Computed values

Compound	Space group	System	Functional	Remark	Density of states within about 0.4 eV of the Fermi energy [states/eV per atom]
La3Pt3Ge	P-1	-	HSE06	-	0.599
IrRuCo2Ni4Al8	Fmm2, No. 42	-	PBEsol	doubtful: the average over energy may be far from the value at the Fermi level itself, and can even change the other way	0.474
MgPd3In3	R-3m, No. 166	neutral vacant In site, 28-atom supercell	PBEsol	-	0.404
AgSbSe3	C2/m	-	vdW-DF3-opt1	-	0.441